Computed values

SiSSe (C2/m), -4.5% biaxial strain in the (001) plane, other dimensions held; rVV10; softest optical mode frequency at q = 0 (negative if unstable): 72.10 cm-1
hafnium tantalum nitride HfTa3N4 (Pmmm); DFT (PBEsol); softest optical mode frequency at q = 0 (negative if unstable): -167.3 cm-1
strontium gallium oxide SrGa2O4 (P21/m); DFT (PBEsol); softest optical mode frequency at q = 0 (negative if unstable): 95.39 cm-1; average electronic part of the relative permittivity: 3.929; isotropically averaged refractive index n(λ → ∞): 1.982
ordered Hf0.5Zr0.5V5 (C2/m), biaxially strained by +1.6% in the (001) plane; DFT (r2SCAN); softest optical mode frequency at q = 0 (negative if unstable): -93.62 cm-1
AsSeCl (C2/m), at 2 gigapascals; PET-MAD-S 1.6+D3(BJ) (machine-learned potential); softest optical mode frequency at q = 0 (negative if unstable): 62.80 cm-1
SnCGeSi5 (Pmm2); DFT (PBEsol); softest optical mode frequency at q = 0 (negative if unstable): 66.18 cm-1
Ta3Pd2 (I4/mmm), +1% biaxial strain in the (001) plane; SevenNet-0 (machine-learned potential); softest optical mode frequency at q = 0 (negative if unstable): 75.64 cm-1
B20 NiSi (P213); optB88-vdW; softest optical mode frequency at q = 0 (negative if unstable): 127.2 cm-1
lanthanum scandium gold silicide LaScAuSi2 (I-4m2); PET-MAD-S 1.6 (machine-learned potential); softest optical mode frequency at q = 0 (negative if unstable): 68.19 cm-1
ordered Sc3Pd2Al0.5In0.5 (I4/mmm); PET-OMat-S (machine-learned potential); softest optical mode frequency at q = 0 (negative if unstable): 51.53 cm-1
Pt (Cmcm); SG4; softest optical mode frequency at q = 0 (negative if unstable): -43.33 cm-1
silver indium ruthenium hydride AgInRuH6 (P312), in the unit cell of KInRuH6; DFT (PBEsol) (remark: doubtful: a control may not isolate what it is meant to, or may not be quite as described); softest optical mode frequency at q = 0 (negative if unstable): -255.2 cm-1
zircon-type HfSiO4; SevenNet-l3i5 (machine-learned potential); softest optical mode frequency at q = 0 (negative if unstable): 137.9 cm-1
Mg3Y6Al2In (Immm); PET-OMAD-S (machine-learned potential); softest optical mode frequency at q = 0 (negative if unstable): 45.46 cm-1
indium vanadium selenide InVSe2 (P-6m2), under +2.25% shear between [0001] and [1-100]; DFT (PBEsol); softest optical mode frequency at q = 0 (negative if unstable): 18.39 cm-1
NBrCl (P-1), biaxially strained by +1.6% in the (100) plane; HSE06+D3; softest optical mode frequency at q = 0 (negative if unstable): -126.4 cm-1
cadmium lead telluride CdPb3Te4 (Pmm2), in the unit cell of CdHg3Te4; PET-OMat-S (machine-learned potential); softest optical mode frequency at q = 0 (negative if unstable): -32.48 cm-1
cesium plutonium chloride Cs2PuCl6 (P-3m1), biaxially strained by +2.4% in the (11-20) plane; PET-OMat-S (machine-learned potential); softest optical mode frequency at q = 0 (negative if unstable): 22.14 cm-1
intermetallic La2Rh (R-3m), biaxially strained by -1.6% in the (0001) plane; PET-MAD-S 1.6 (machine-learned potential); softest optical mode frequency at q = 0 (negative if unstable): 71.68 cm-1
barium palladium tin silicide BaPdSnSi2 (I4mm), under +3% shear between [001] and [110]; DFT (PBEsol); softest optical mode frequency at q = 0 (negative if unstable): 84.58 cm-1
sodium yttrium bismuth selenide Na2YBiSe4 (P2/m); hybrid DFT (HSE06); softest optical mode frequency at q = 0 (negative if unstable): 51.64 cm-1
scandium sulfide Sc2S (P4/nmm); HISS; softest optical mode frequency at q = 0 (negative if unstable): 116.1 cm-1
InAl5P4As2 (P3m1); DFT (PBEsol); softest optical mode frequency at q = 0 (negative if unstable): 38.11 cm-1
Pb4GeSe2Te3 (R3m); DFT (r2SCAN); softest optical mode frequency at q = 0 (negative if unstable): -41.98 cm-1